Compound  Symmetry  System  Functional  DOS within ~0.2 eV of EF [states/eV per atom]
Mo3IrPt2  P2/m  (001) surface, 13.3 Å film  r2SCAN+SOC  0.674